DFT results

N₆Ta₃Y in P2₁/m, start: r²SCAN; G0W0@r²SCAN; least direct gap by G0W0 from r2SCAN: 1.26 eV; excess of the least direct gap over the band gap by G0W0 from r2SCAN: 0.00 eV
Pb₂Rb₂Te₃ in C2/c; r²SCAN+rVV10; volume: 41 Å³ per atom
ScAsTe in Pnma; HSE06; calculated least direct gap: 0.58 eV; calculated band gap with spin-orbit coupling: 0.45 eV
yavapaiite-type BaGe(PO4)2 in C2/m; TASK; calculated excess of the least direct gap over the band gap in TASK: 0.00 eV
InTa₃ in P4/mmm; r2SCAN; energy of formation: 0.0 eV per atom
C₃Ga₂Zr₅ in R3̄m; r²SCAN+rVV10; shear modulus: 107 GPa; Young's modulus: 258 GPa
Cl₆Na₃Sm in R3; HSE06 (remark: 4f levels left out); calculated least direct gap: 6.67 eV; calculated band gap with spin-orbit coupling: 6.53 eV
IrNaO₆Sr₂ in P2₁/c; r2SCAN; density: 6.02 g/cm³; energy above competing phases: -13 meV/atom; cohesive energy: 4.84 eV/atom